compound & space group & case & theory & remark & isotropic ¹³C hyperfine coupling a [MHz] & axial ¹³C hyperfine coupling b (A∥ = a + 2b) [MHz] \\
\hline
4H-carborundum & - & Rh incorporated on the Si sublattice, 4H polytype, charge -2, spin 3/2, on the hexagonal site of Si, about C3v symmetry, nucleus: C with 3 Si at 1.82 Å and 1 Rh at 2.07 Å, 2.07 Å from the atom with the most spin, mean of 3 alike & r2SCAN on HSE06 geometries & in a test radical the isotropic part was over 25% off the all-electron value & 6.88 & 4.51 \\
C & Fd-3m & Al on C's site next to interstitial C, charge 0, spin 1/2, about C1 symmetry, nucleus: C with 4 C at 1.42 to 1.57 Å and 1 Al at 2.24 Å, 2.2 Å from the atom with the most spin & r2SCAN on HSE06 geometries & in a test radical the isotropic part was over 25% off the all-electron value & 59.5 & 4.84 \\